Simulation summary

Q: What does PBEsol ΔSCF on r2SCAN+rVV10 geometries give for a surface Al atom (bonded to 3 O, and to C and Zn of the adsorbate; 0.3 Å above the adsorbate-free surface's top heavy atom) beside intact adsorbed ZnEt2 on bare α-Al2O3 (0001) substrate (surface concentration Γ = 0.73 nm⁻²) (remark: its lab check passed, but had no case like this; its calibration, in a metal, may not carry over; at best metastable, as a reacted form is lower)?
A: The Al 2p3/2 BE (vs. E_vac of the adsorbate-free surface, one-point calibration to experiment) is 78.68 eV.

Q: What does RPBE ΔSCF on r2SCAN+rVV10 geometries give for a surface Al atom (bonded to 6 Ni and 3 Al, and to Cl of the adsorbate; 0.2 Å above the adsorbate-free surface's top heavy atom) beside reacted GaCl3 (split into Cl2Ga (on Al and Ni) and Cl (on Al and Ni)) on bare NiAl(110) (coverage 1.08 per nm²) (remark: its lab check passed, but had no case like this; its calibration, in a metal, may not carry over; other products may be lower)?
A: The Al 2p3/2 core-level binding energy relative to EF (calibrated against one experimental peak) is 72.97 eV.